Experimentally, NiSi (Pnma) has a formation enthalpy of -20.6 kcal/mol (298 K). r2SCAN predicts that NiSi in Pmmn has a heat of formation of -0.41 eV/atom.

r2SCAN gives IrPt3 in R-3m a heat of formation of 0.04 eV/atom.